Co4SrBa3O12 [Pmm2] / r²SCAN+U / hole effective mass along the b axis: 1.6 mₑ / mh* (∥ a): 4.2 mₑ
MgSb2Se4 [Cmc2_1] / r²SCAN+rVV10 / mh* (∥ a): 0.77 mₑ / hole effective mass along the b axis: 1.1 mₑ / hole effective mass along the c axis: 1.2 mₑ